First-principles data

When tetragonal Ba2TiMnO6 in P4/mmm is calculated with GGA-PBE (remark: not the ground state; doubtful: it includes the strain energy of another functional's geometry), the formation energy is -2.57 eV/atom.

When a sheet of ZrSnSe4 is calculated with GGA-PBE, the formation energy is -0.80 eV/atom.

We ran rSCAN on rhombohedral ScAl3O6 in R3 (remark: doubtful: it includes the strain energy of another functional's geometry) and found that its formation energy is -3.47 eV/atom.

We ran optB88-vdW on monoclinic Y2HfTiO7 in Cm (remark: doubtful: it includes the strain energy of another functional's geometry) and found that its formation energy is -3.72 eV/atom.

We ran DFT-LDA on Ag3SbO3 in I-43m (remark: doubtful: it includes the strain energy of another functional's geometry) and found that its formation energy is -0.54 eV/atom.

We ran rev-vdW-DF2 on tetragonal LiAsO2 in P4mm and found that its formation energy is -1.45 eV/atom.

We ran WC on rhombohedral MgHgSeTe in R3m (remark: doubtful: it includes the strain energy of another functional's geometry) and found that its formation energy is -0.59 eV/atom.

When monoclinic ZrIr3Si3Ge in Pm is calculated with GGA-PBEsol, the formation energy is -0.62 eV/atom.

We ran r²SCAN on LiPtIn2 in Fm-3m and found that its formation energy is -0.60 eV/atom.

We ran PET-OMat-S (machine-learned potential) on hexagonal Ba2Hf2Bi3Br3 in P-6m2 and found that its formation energy is -0.92 eV/atom.

When rhombohedral TaNbCSi in R3m is calculated with PET-OMat-S (machine-learned potential), the formation energy is -0.41 eV/atom.

When Ga4GeSe8 in C2/m is calculated with PBE+D3(BJ), the formation energy is -0.35 eV/atom.

We ran r2SCAN+D3(BJ) on orthorhombic AlB3N4 in Imm2 and found that its formation energy is -1.05 eV/atom.

We ran DFT-LDA on monoclinic SnWSe4 in P2/m (remark: doubtful: it includes the strain energy of another functional's geometry) and found that its formation energy is -0.27 eV/atom.

We ran GGA-PBEsol on monoclinic Hf2ZrTiSi4 in Pm and found that its formation energy is -0.90 eV/atom.

When hexagonal Cs3Cl2Br in P-6m2 is calculated with PBE+D3 (remark: doubtful: it includes the strain energy of another functional's geometry), the formation energy is -2.07 eV/atom.